First-principles data

With r2SCAN+U, we obtain for FeNbO3F (space group P21/m) (at 300 K) a median free path (heat carriers) of 11 nm, a median speed (heat carriers) of 3.1 km/s and a median lifetime (heat carriers) of 2.9 ps.
With r2SCAN+rVV10, we obtain for orthorhombic Ba$_{2}$YInSe$_{5}$ (space group Cmc2$_{1}$, orthorhombic) (temperature: 300 K) a median free path (heat carriers) of 22 nm, a median speed (heat carriers) of 1.7 km/s and a median lifetime (heat carriers) of 13 ps.
With r2SCAN+U, we obtain for triclinic NiU$_{3}$O$_{10}$ (space group P$\bar{1}$, triclinic) (temperature: 300 K) a median free path (heat carriers) of 29 nm, a median speed (heat carriers) of 2.5 km/s and a median lifetime (heat carriers) of 10 ps.
Calculations on monoclinic BaIn$_{2}$P$_{2}$ (space group P2$_{1}$/m, monoclinic) (temperature: 600 K) with r2SCAN+rVV10 yield a median free path (heat carriers) of 16 nm, a median speed (heat carriers) of 1.7 km/s and a median lifetime (heat carriers) of 8.5 ps.
Calculations on cubic InP (space group F$\bar{4}$3m, cubic) (temperature: 600 K) with r2SCAN+rVV10 yield a median free path (heat carriers) of 250 nm, a median speed (heat carriers) of 2.5 km/s and a median lifetime (heat carriers) of 97 ps.
With r²SCAN, we obtain for rhombohedral Y$_{6}$RhO$_{12}$ (space group R$\bar{3}$, rhombohedral) (temperature: 600 K) a median free path (heat carriers) of 15 nm, a median speed (heat carriers) of 3.3 km/s and a median lifetime (heat carriers) of 4.0 ps.
With r2SCAN+rVV10, we obtain for trigonal Y$_{2}$Bi$_{4}$S$_{9}$ (space group P$\bar{3}$c1, trigonal) (temperature: 300 K) a median free path (heat carriers) of 43 nm, a median speed (heat carriers) of 1.7 km/s and a median lifetime (heat carriers) of 22 ps.
With r²SCAN, we obtain for rhombohedral Ba$_{7}$Pt(BO$_{3}$)$_{6}$ (space group R$\bar{3}$, rhombohedral) (temperature: 600 K) a median free path (heat carriers) of 11 nm, a median speed (heat carriers) of 2.1 km/s and a median lifetime (heat carriers) of 4.4 ps.